Au$_{4}$InGa$_{2}$ in R$\bar{3}$m, no. 166
functional: r2SCAN
plasma frequency: 7.17 eV
rms Fermi velocity: 10.7 ×10⁵ m/s
resistivity times mean free path: 10.6 ×10⁻¹⁶ Ω m²
lowest plasma frequency: 6.52 eV
highest plasma frequency: 7.48 eV
resistivity times mean free path along best axis: 9.98 ×10⁻¹⁶ Ω m²

NiRh$_{4}$Pd in P4/mmm, no. 123
functional: HSE06
calculated band gap: 0.0 eV

Sr$_{2}$Mg$_{3}$Pt$_{2}$ in C2/m, no. 12
functional: r2SCAN
elastic constant (C44): 34.4 GPa
elastic constant (C55): 24.2 GPa
elastic constant (C66): 29.7 GPa
elastic constant (C15): 2.7 GPa
elastic constant (C25): 1.2 GPa
elastic constant (C35): 6.9 GPa

Ba$_{6}$RhAu$_{2}$S in R3, no. 146
functional: r2SCAN
shear modulus: 9.1 GPa
Young's modulus: 24.3 GPa
Poisson ratio: 0.34
density: 5.45 g/cm³
hydrostatic bulk modulus: 25.4 GPa
universal anisotropy index: 0.12

Ba$_{3}$MnRu$_{2}$O$_{9}$ in P$\bar{3}$m1, no. 164
functional: r2SCAN+U
net moment: 0.0 μB per atom

CsKLi$_{2}$Te$_{2}$ in P4mm, no. 99
functional: r2SCAN+rVV10
nearest neighbours (Li–Te): 2.85 Å
nearest neighbours (K–Li): 3.53 Å
nearest neighbours (Cs–Te): 3.75 Å

Zr$_{3}$Rh$_{5}$ in Cmmm, no. 65
functional: r2SCAN
reflectance (450 nm): 51 %
reflectance (550 nm): 51 %
reflectance (633 nm): 54 %
reflectance (650 nm): 54 %

CaZnVF6 in P-31c
functional: r2SCAN+U
other spins edge below the valence band top: 4.22 eV
other spins edge above the conduction band bottom: 0.18 eV